Crystal	Space group	Case	Functional	Remark	Result
α-Si3N4	-	Pt at the Si position (Pt_Si), on the 6c site with 4 N neighbours at a mean 1.74 Å	r²SCAN	this charge state isn't settled	d_min(Pt–N), q = 0 1.88 Å; Δr(Pt) from the lattice site, q = 0 0.39 Å
ordered Ga0.125Al0.875N	Cm	Pt at the Al position (Pt_Al), an ordered alloy, on the 2a site with 4 N neighbours at a mean 1.90 Å	DD-RSH-CAM	-	d_min(Pt–N), q = +3 1.90 Å; Δr(Pt) from the lattice site, q = +3 0.08 Å; d_min(Pt–N), q = +2 1.97 Å; Δr(Pt) from the lattice site, q = +2 0.11 Å; d_min(Pt–N), q = +1 1.99 Å; Δr(Pt) from the lattice site, q = +1 0.06 Å
Si2ON2	Cmc21	interstitial Pt	r²SCAN	-	d_min(Pt–N), q = +2 2.11 Å; d_min(Pt–N), q = +1 2.27 Å; d_min(Pt–N), q = 0 2.10 Å; d_min(Pt–Si), q = -2 2.39 Å; d_min(Pt–Si), q = -4 2.42 Å